With r2SCAN+rVV10, we obtain for monoclinic Cd$_{2}$In$_{2}$Te$_{5}$ (cadmium indium telluride) (space group C2) a density of 5.75 g/cm³, an energy above competing phases of 6 meV/atom and a cohesive energy of 2.75 eV/atom.

Calculations on trigonal CuTe (copper monotelluride) (space group P-3m1) (spin-paired calculation) with optB86b-vdW yield a density of 6.47 g/cm³ and a states at Fermi level of 0.399 per eV per atom. In experiments on CuTe (vulcanite, Pmmn), the density is 7.1 g/cm³ (calculated from unit cell, X-ray).

With r2SCAN meta-GGA, we obtain for rhombohedral Cs$_{2}$PbTiO$_{4}$ (cesium lead titanium oxide) (space group R-3m) a density of 5.09 g/cm³, an energy above competing phases of 19 meV/atom and a cohesive energy of 4.79 eV/atom.

With r2SCAN meta-GGA, we obtain for rhombohedral PtTe (platinum telluride) (space group R-3m) a density of 11.34 g/cm³, an energy above competing phases of -12 meV/atom, a cohesive energy of 4.36 eV/atom and a states at Fermi level of 0.45 per eV per atom.

With r2SCAN meta-GGA, we obtain for cubic K$_{4}$Li$_{4}$Mo$_{3}$Se$_{7}$ (potassium lithium molybdenum selenide) (space group Fm-3m) a density of 3.97 g/cm³, an energy above competing phases of 111 meV/atom and a cohesive energy of 3.53 eV/atom.

Calculations on monoclinic RbGaSe$_{3}$ (rubidium gallium selenide) (space group Cc) with r2SCAN+rVV10 yield a density of 4.31 g/cm³, an energy above competing phases of 28 meV/atom and a cohesive energy of 3.28 eV/atom.

With r2SCAN meta-GGA, we obtain for tetragonal AgZn$_{2}$AlTe$_{4}$ (silver zinc aluminum telluride) (space group I-42m) a density of 5.43 g/cm³, an energy above competing phases of 5 meV/atom and a cohesive energy of 2.81 eV/atom.

With r2SCAN+rVV10, we obtain for GaAlSeS2 (space group P3c1) a density of 3.74 g/cm³, an energy above competing phases of 33 meV/atom and a cohesive energy of 4.09 eV/atom.

Calculations on CsC7Bi3 (space group P-6) with r2SCAN+rVV10 yield a density of 5.46 g/cm³, a cohesive energy of 5.72 eV/atom and a states at Fermi level of 0.35 per eV per atom.

Calculations on orthorhombic intermetallic ScNiAl$_{2}$ (space group Cmcm) with r2SCAN+rVV10 yield a density of 4.18 g/cm³, an energy above competing phases of -50 meV/atom, a cohesive energy of 4.83 eV/atom and a states at Fermi level of 0.40 per eV per atom.

With DFT (PBEsol), we obtain for rhombohedral CaScS$_{2}$ (calcium scandium sulfide) (space group R-3m) a density of 3.22 g/cm³, an energy above competing phases of 40 meV/atom and a states at Fermi level of 0.40 per eV per atom.

Calculations on triclinic Ni$_{2}$Pt$_{6}$Si$_{8}$H (space group P1) (spin-paired calculation) with r2SCAN meta-GGA yield a density of 10.69 g/cm³ and a states at Fermi level of 0.261 per eV per atom.

Calculations on tetragonal CsHf$_{4}$O$_{7}$N (space group P4$_{2}$/m) with r2SCAN meta-GGA yield a density of 8.49 g/cm³, an energy above competing phases of 13 meV/atom and a cohesive energy of 7.19 eV/atom.

With DFT (PBEsol), we obtain for triclinic Hf$_{6}$O$_{11}$(CO$_{3}$) (space group P-1) a density of 9.03 g/cm³ and an energy above competing phases of 38 meV/atom.

With r2SCAN meta-GGA, we obtain for Cu6GaGe (space group R-3m) a density of 8.84 g/cm³, an energy above competing phases of 43 meV/atom, a cohesive energy of 3.77 eV/atom and a states at Fermi level of 0.24 per eV per atom.

With r2SCAN+rVV10, we obtain for monoclinic La$_{2}$MgSiN$_{4}$ (space group P2$_{1}$/m) a density of 5.85 g/cm³, an energy above competing phases of -12 meV/atom and a cohesive energy of 5.80 eV/atom.